Simulation summary

| crystal | space group | method | result |
|---|---|---|---|
| Al2Pd3 | I4/mmm | DFT-PBEsol | density of states within about 0.2 eV of the Fermi energy 0.320 states/eV per atom |
| Sn2S2SeTe | P3m1 | rVV10 | density of states within about 0.2 eV of the Fermi energy 0.317 states/eV per atom; arithmetic mean of the Voigt and Reuss shear moduli 12.69 GPa; E_VRH 33.67 GPa; C11 73.32 GPa; C12 32.78 GPa; C13 19.69 GPa |